Simulation summary

TiSiO4 (Pmma); MACE-MPA-0 (machine-learned potential); ΔH_f -3.0 eV atom⁻¹
SnTe2, nanosheet; r²SCAN+SOC; workfunction 5.3 eV
Hf2PtS5Se, nanosheet; r2SCAN (remark: doubtful); IP 6.3 eV
Al2AsSb (R3m); LDA; lowest zone-center optical phonon frequency (negative if imaginary) 56.67 cm^-1
Bi2O2Se (I4/mmm), +2.4% biaxial strain in the (110) plane; GLLB-SC; calculated direct band gap 2.299 eV
InGaSSe (R3m); PBE+D3(BJ); ΔH_f -0.6 eV atom⁻¹
Ba2SrTi3O9 (Cmmm); SevenNet-l3i5 (machine-learned potential); ΔH_f -3.1 eV atom⁻¹
BSb, nanosheet, -1% biaxial strain in its plane; r2SCAN (remark: without LO-TO splitting); top zone-centre optical mode 755 cm^-1
Cu2TaNbS6 (Pmc21), +1.6% uniaxial strain along [010]; PBE; longest Ta–neighbour distance in the first coordination sphere 2.817 angstrom; average strain perpendicular to the loading direction -0.423 %
In2O3 (Pnma); r2SCAN; mass density 7.755 g/cm^3; average distance from each atom to its closest neighbor 2.139 angstrom; a-axis length 5.730 angstrom; unit cell dimension b 3.165 angstrom; unit cell dimension c 13.11 angstrom; d_min(In–any atom) 2.093 angstrom [experiment: In2O3 (phase not stated): density = 7.179 g/cm³ (cubic)]
Sr2CaFeO4 (Pmmm); SevenNet-0 (machine-learned potential) (remark: without LO-TO splitting); top zone-centre optical mode 554 cm^-1
ScInGeS (P3m1); PBE+D3(BJ); bulk modulus B_0 52 GPa
Heusler LiAg2Sn; PET-MAD-S 1.6 (machine-learned potential); lowest zone-center optical phonon frequency (negative if imaginary) 85.26 cm^-1
CsKMnF6 (F-43m); PBEsol; ΔH_f -2.7 eV atom⁻¹
Sn5C4Ge (R3m), at 5 GPa; PBEsol; density of states within about 0.2 eV of the Fermi energy 0.174 states/eV per atom
SnGeSi2O8 (C2), +3.6% biaxial strain in the (001) plane; HSE06@PBE; calculated direct band gap 5.294 eV